First-principles data

orthorhombic Zr5Ga2Sn2 (#64) / r²SCAN / zirconium 4d density of states at the Fermi energy per eV per zirconium atom 1.06 / gallium 4s density of states at the Fermi energy per eV per gallium atom 0.010 / gallium 4p density of states at the Fermi energy per eV per gallium atom 0.10 / tin 5s density of states at the Fermi energy per eV per tin atom 0.016 / tin 5p density of states at the Fermi energy per eV per tin atom 0.20